hybrid DFT (HSE06) predicts that an O vacancy in the interfacial region of orthorhombic HfO$_{2}$(100) on amorphous SiO$_{2}$ (distance into orthorhombic HfO$_{2}$ from interface 1: 3.0 Å, site with 4 Hf bonds) (remark: one site in one model; this method missed its lab check; includes rebonding) has a vertical level above valence band of orthorhombic HfO2 (charge +2 to +1) of 5.38 eV, a relaxation energy after the vertical transition (charge +2 to +1) of 1.32 eV, a vertical level above valence band of orthorhombic HfO2 (charge +1 to +2) of 2.62 eV, a relaxation energy after the vertical transition (charge +1 to +2) of 1.44 eV and a mass-weighted displacement ΔQ between the charge states (+2/+1) of 8.3 amu^½ Å.